monoclinic YLiO2, -2.4% biaxial strain parallel to (001) by HSE06@PBE => calculated bandgap energy 5.85 eV
Sn2Si4C5Ge (space group Cm), +6.75% shear strain between [010] and [100] by optB86b-vdW (remark: doubtful: the gap is so narrow that the bands may be crossed or inverted) => calculated bandgap energy 0.08 eV
Ti2SnPb3O9 (space group P-3m1, #164) by HSE06 => calculated bandgap energy 3.55 eV
zinc dichloride, nanosheet, in-plane strain: +2%, biaxial by HSE06@PBE => calculated bandgap energy 5.77 eV
AlGaInP3 (space group Cm, #8), -1.5% [010] uniaxial strain by HSE06@PBE => calculated bandgap energy 2.16 eV
hexagonal Ni2In (space group P63/mmc) by BLYP => calculated bandgap energy 0.00 eV
cubic perovskite lanthanum titanium trioxide by r2SCAN+rVV10 => calculated bandgap energy 0.00 eV [expt.: LaTiO3 (phase not stated): band gap 0.2 eV (antiferromagnetic insulating state, below 125 K)]
TiSiO4 (space group C2/m), +3% uniaxial strain along [010], other dimensions held by r²SCAN => calculated bandgap energy 2.84 eV
MoO3, sheet, +0.5% uniaxial strain in its plane, at right angles to a shortest lattice vector by PBE => calculated bandgap energy 2.02 eV
Sc2Sb4Te9, nanosheet by HSEsol => calculated bandgap energy 1.17 eV
cubic perovskite cesium calcium fluoride (space group Pm-3m, #221) by GW (G0W0 from PBE) => calculated bandgap energy 10.56 eV
palladium monosilicide (space group P213, #198) by PBE => calculated bandgap energy 0.00 eV [expt.: PdSi (B31, Pnma): band gap 0 eV (a metal, no gap)]